DFT results

crystal  system  theory  remark  log10 of the uptake rate on Ru(0001) over that on hydroxylated Si3N4 (150 °C)  log10 of the uptake rate on Ru(0001) over that on hydroxylated Si3N4 (250 °C)  log10 of the uptake rate on Ru(0001) over that on hydroxylated Si3N4 (350 °C)
clean Ru(0001) vs. β-Si3N4(0001) (6.0 OH/nm², 6.0 NH/nm²)  initial uptake of bis(ethylcyclopentadienyl)ruthenium after the inhibitor aniline (100 Pa; a full layer wherever it stays), precursor supplied at 10 Pa  transition-state theory on rev-vdW-DF2//r2SCAN+rVV10 (no better than guessing on published processes)  this method missed its lab check on sticking probabilities; first steps on ideal surfaces, not a film's selectivity; the slab has a lower form; this approach missed its lab check on selectivity; uptake on Ru(0001) may be too high  22.0  17.6  14.4